* rhombohedral ZrHfSnSrO<sub>6</sub> [R3m]: HSE06@PBE theoretical lowest direct bandgap 4.830 eV
* monoclinic RuPdPt<sub>2</sub>Ge<sub>2</sub>Si<sub>2</sub> [Pm]: DFT-r2SCAN (remark: doubtful: it includes the strain energy of another functional's geometry) formation enthalpy -0.55 eV/atom
* monoclinic ordered Ge<sub>0.2</sub>Si<sub>0.8</sub> [C2/m]: r2SCAN+SOC theoretical lowest direct bandgap 1.109 eV
* tetragonal ordered Sc<sub>0.25</sub>In<sub>0.5</sub>Al<sub>0.25</sub>N [P-42m]: DFT-r2SCAN m<sub>e</sub>* 0.24 m0